According to DFT-r2SCAN, rock-salt ThN in Fm-3m has a volume-specific absorption cross-section σ$_{abs}$/V of a small sphere in H₂O (400–700 nm) of 44 μm²/μm³ and a volume-specific absorption cross-section σ$_{abs}$/V of a small sphere in H₂O (700–1350 nm) of 8.2 μm²/μm³.
According to DFT-r2SCAN, Mo$_2$Pt in I4$_1$/amd has a volume-specific absorption cross-section σ$_{abs}$/V of a small sphere in H₂O (400–700 nm) of 9.6 μm²/μm³ and a volume-specific absorption cross-section σ$_{abs}$/V of a small sphere in H₂O (700–1350 nm) of 2.8 μm²/μm³.
At the DFT-r2SCAN level, BaScZn$_{10}$ in Pmmm shows a volume-specific absorption cross-section σ$_{abs}$/V of a small sphere in H₂O (400–700 nm) of 12 μm²/μm³ and a volume-specific absorption cross-section σ$_{abs}$/V of a small sphere in H₂O (700–1350 nm) of 4.5 μm²/μm³.
At the DFT-r2SCAN level, Nb$_8$Pt in I4/mmm shows a volume-specific absorption cross-section σ$_{abs}$/V of a small sphere in H₂O (400–700 nm) of 12 μm²/μm³ and a volume-specific absorption cross-section σ$_{abs}$/V of a small sphere in H₂O (700–1350 nm) of 2.9 μm²/μm³.
At the DFT-r2SCAN level, Sr$_2$PdSn$_3$ in Cm shows a volume-specific absorption cross-section σ$_{abs}$/V of a small sphere in H₂O (400–700 nm) of 15 μm²/μm³ and a volume-specific absorption cross-section σ$_{abs}$/V of a small sphere in H₂O (700–1350 nm) of 5.3 μm²/μm³.
According to DFT-r2SCAN, In$_5$Ga$_4$Sn$_2$ in C2/m has a volume-specific absorption cross-section σ$_{abs}$/V of a small sphere in H₂O (400–700 nm) of 5.3 μm²/μm³ and a volume-specific absorption cross-section σ$_{abs}$/V of a small sphere in H₂O (700–1350 nm) of 1.4 μm²/μm³.
At the DFT-r2SCAN level, ZrNb$_7$ in R-3m shows a volume-specific absorption cross-section σ$_{abs}$/V of a small sphere in H₂O (400–700 nm) of 14 μm²/μm³ and a volume-specific absorption cross-section σ$_{abs}$/V of a small sphere in H₂O (700–1350 nm) of 3.9 μm²/μm³.
At the DFT-r2SCAN level, La$_2$Ni$_2$Ge in Immm shows a volume-specific absorption cross-section σ$_{abs}$/V of a small sphere in H₂O (400–700 nm) of 13 μm²/μm³ and a volume-specific absorption cross-section σ$_{abs}$/V of a small sphere in H₂O (700–1350 nm) of 4.4 μm²/μm³.
At the DFT-r2SCAN level, YW$_2$Si$_2$C in P4/mmm shows a volume-specific absorption cross-section σ$_{abs}$/V of a small sphere in H₂O (400–700 nm) of 14 μm²/μm³ and a volume-specific absorption cross-section σ$_{abs}$/V of a small sphere in H₂O (700–1350 nm) of 5.6 μm²/μm³.
According to DFT-r2SCAN, HfZr$_2$Al in P4/mmm has a volume-specific absorption cross-section σ$_{abs}$/V of a small sphere in H₂O (400–700 nm) of 15 μm²/μm³ and a volume-specific absorption cross-section σ$_{abs}$/V of a small sphere in H₂O (700–1350 nm) of 4.8 μm²/μm³.
At the DFT-r2SCAN level, ScCuIn$_2$ in Cmcm shows a volume-specific absorption cross-section σ$_{abs}$/V of a small sphere in H₂O (400–700 nm) of 12 μm²/μm³ and a volume-specific absorption cross-section σ$_{abs}$/V of a small sphere in H₂O (700–1350 nm) of 4.5 μm²/μm³.
At the DFT-r2SCAN level, Pd8SiAs2 in C2/m shows a volume-specific absorption cross-section σ$_{abs}$/V of a small sphere in H₂O (400–700 nm) of 18 μm²/μm³ and a volume-specific absorption cross-section σ$_{abs}$/V of a small sphere in H₂O (700–1350 nm) of 5.2 μm²/μm³.
At the DFT-r2SCAN level, cubic nickel diphosphide in Pa-3 shows a volume-specific absorption cross-section σ$_{abs}$/V of a small sphere in H₂O (400–700 nm) of 5.9 μm²/μm³ and a volume-specific absorption cross-section σ$_{abs}$/V of a small sphere in H₂O (700–1350 nm) of 1.4 μm²/μm³.
According to DFT-r2SCAN, BaIn$_4$ in C2/m has a volume-specific absorption cross-section σ$_{abs}$/V of a small sphere in H₂O (400–700 nm) of 12 μm²/μm³ and a volume-specific absorption cross-section σ$_{abs}$/V of a small sphere in H₂O (700–1350 nm) of 4.3 μm²/μm³.
According to DFT-r2SCAN, SrPd$_3$Si$_2$ in P6/mmm has a volume-specific absorption cross-section σ$_{abs}$/V of a small sphere in H₂O (400–700 nm) of 24 μm²/μm³ and a volume-specific absorption cross-section σ$_{abs}$/V of a small sphere in H₂O (700–1350 nm) of 8.4 μm²/μm³.
At the DFT-r2SCAN level, Ca$_2$CuAuAs$_2$ in P-6m2 shows a volume-specific absorption cross-section σ$_{abs}$/V of a small sphere in H₂O (400–700 nm) of 10 μm²/μm³ and a volume-specific absorption cross-section σ$_{abs}$/V of a small sphere in H₂O (700–1350 nm) of 1.7 μm²/μm³.
At the DFT-r2SCAN level, Sc$_4$CuIn$_3$ in P4/mmm shows a volume-specific absorption cross-section σ$_{abs}$/V of a small sphere in H₂O (400–700 nm) of 16 μm²/μm³ and a volume-specific absorption cross-section σ$_{abs}$/V of a small sphere in H₂O (700–1350 nm) of 6.6 μm²/μm³.
At the DFT-r2SCAN level, AgAu$_5$Ga$_2$ in Immm shows a volume-specific absorption cross-section σ$_{abs}$/V of a small sphere in H₂O (400–700 nm) of 21 μm²/μm³ and a volume-specific absorption cross-section σ$_{abs}$/V of a small sphere in H₂O (700–1350 nm) of 2.8 μm²/μm³.
At the DFT-r2SCAN level, LaMgIrO$_6$ in P312 shows a volume-specific absorption cross-section σ$_{abs}$/V of a small sphere in H₂O (400–700 nm) of 29 μm²/μm³ and a volume-specific absorption cross-section σ$_{abs}$/V of a small sphere in H₂O (700–1350 nm) of 2.9 μm²/μm³.
According to DFT-r2SCAN, HfTiAl6 in P4/mmm has a volume-specific absorption cross-section σ$_{abs}$/V of a small sphere in H₂O (400–700 nm) of 14 μm²/μm³ and a volume-specific absorption cross-section σ$_{abs}$/V of a small sphere in H₂O (700–1350 nm) of 6.8 μm²/μm³.
According to DFT-r2SCAN, Hf5ZrN4 in C2/m has a volume-specific absorption cross-section σ$_{abs}$/V of a small sphere in H₂O (400–700 nm) of 18 μm²/μm³ and a volume-specific absorption cross-section σ$_{abs}$/V of a small sphere in H₂O (700–1350 nm) of 5.6 μm²/μm³.
At the DFT-r2SCAN level, MgAu12In3 in P4/mmm shows a volume-specific absorption cross-section σ$_{abs}$/V of a small sphere in H₂O (400–700 nm) of 24 μm²/μm³ and a volume-specific absorption cross-section σ$_{abs}$/V of a small sphere in H₂O (700–1350 nm) of 2.5 μm²/μm³.
According to DFT-r2SCAN, Cu$_7$Ag in Cmmm has a volume-specific absorption cross-section σ$_{abs}$/V of a small sphere in H₂O (400–700 nm) of 29 μm²/μm³ and a volume-specific absorption cross-section σ$_{abs}$/V of a small sphere in H₂O (700–1350 nm) of 1.0 μm²/μm³.
According to DFT-r2SCAN, NbPt2Cu in Pmmn has a volume-specific absorption cross-section σ$_{abs}$/V of a small sphere in H₂O (400–700 nm) of 9.4 μm²/μm³ and a volume-specific absorption cross-section σ$_{abs}$/V of a small sphere in H₂O (700–1350 nm) of 3.4 μm²/μm³.